Crystal & Symmetry & Method & Remark & Formation enthalpy [eV atom⁻¹] \\
\hline
HgIn4Sb4S & R3m & SevenNet-0+D3(BJ) (machine-learned potential) & - & -0.1 \\
Ta3Te & Pm-3n & LDA & - & 0.0 \\
MoRh6Ga & P4/mmm & GGA-PBEsol & - & -0.3 \\
Ga5P2As2Sb & R3m & SCAN+rVV10 & - & -0.3 \\
La2AuGe & Fm-3m & mBEEF & - & -0.8 \\
Ba2Mg3O5 & Immm & r²SCAN & - & -2.7 \\
MoPd5 & Cmmm & MACE-MPA-0 (machine-learned potential) & - & -0.1 \\
BeCd4S2Se3 & R3m & GGA-PBEsol & - & -0.6 \\
Bi2OSe2 & C2/m & MACE-MPA-0+D3(BJ) (machine-learned potential) & - & -0.8 \\
Ru3Ni & P-6m2 & LDA & - & 0.1 \\
Li2TlAlSe2S2 & C2 & MACE-MPA-0 (machine-learned potential) & - & -0.9 \\
SrPd2GeP & I4mm & GGA-PBEsol & - & -0.8 \\
AuCu2Sn & I-4m2 & HSE & doubtful: it includes the strain energy of another functional's geometry & 0.0 \\
NaCuC2 & P4/mmm & SevenNet-l3i5 (machine-learned potential) & - & 0.2 \\
Li2BaS2 & P-3m1 & RPA@r2SCAN & - & -1.9 \\
ordered LaIn0.5Ga0.5 & P4/mmm & r²SCAN & - & -0.6 \\
InGa5NP4As & R3 & GGA-PBEsol & - & -0.3 \\
TaNb2W3 & P4/mmm & r²SCAN & - & -0.1 \\
Zn2AsI & I-42d & r2SCAN+D3(BJ) & - & -0.5 \\
LuY4 & I4/m & HSE & doubtful: it includes the strain energy of another functional's geometry & 0.1 \\
CaMgO2 & P3121 & r²SCAN & - & -2.9 \\
ordered Ga0.75Al0.25Sb & Pmm2 & r2SCAN+D3(BJ) & doubtful: it includes the strain energy of another functional's geometry & -0.2 \\
YCuTl5 & P4/mmm & mBEEF & - & -0.1 \\
NaRhSSe & R3m & PET-OMAD-S (machine-learned potential) & - & -0.7 \\
Pt2Zn2Ga & P-3m1 & r²SCAN & - & -0.5 \\
MgTiRhTl & F-43m & TM & - & -0.2 \\
InGaSSe & Pm & r2SCAN+rVV10 & doubtful: it includes the strain energy of another functional's geometry & -0.7 \\
ordered In0.4Ga0.6N & I-4m2 & AM05 & doubtful: it includes the strain energy of another functional's geometry & -0.4 \\
LiAgAl2Se3Te & P1 & vdW-DF-cx & - & -0.7 \\
Cs2Pb2Br3Cl3 & Cm & HSE & - & -1.5 \\
K2HfTaO6 & Fm-3m & SevenNet-l3i5 (machine-learned potential) & - & -2.6 \\
NaLi2AgI4 & I-42m & MACE-MPA-0 (machine-learned potential) & - & -1.1 \\